Simulation summary

* perovskite SrTiO3 with 1 Hf for Ti in 4 formula units, (111) film at -2% biaxial strain, space group P1, pseudocubic axes a ≤ b ≤ c, single domain at 0 K and fixed strain: DFT (LDA) (remark: the same calculation in r2SCAN+rVV10 missed its lab check; for one orientation of the dopants; the cell is polar, so this may be a frozen ferroelectric's response; omits the quantum motion that keeps real SrTiO3 non-polar) static relative permittivity εr (lowest principal value) 93.5, intermediate principal value of the static permittivity tensor 134, largest principal zero-frequency dielectric constant 212
* a-InGaZnO4 model prepared by cooling at 3 K/ps, Ga atom (bonded to 4 O; 3.87 Å from the defect) at an O vacancy (charge 0; the missing O was bonded to 2 In, 1 Ga and 1 Zn; nearest metals Zn at 1.5 Å, In at 1.9 Å, Ga at 2.1 Å, In at 3.0 Å and Ga at 3.6 Å): DFT (r2SCAN) (remark: not checked against measurements; a learned potential made the glass; includes a lasting rearrangement of the glass; with the core hole its sign may differ) initial-state chemical shift of the Ga 1s binding energy from its mean in the defect-free film 0.39 eV, change in the atom's initial-state Ga 1s binding energy on introducing the defect 0.40 eV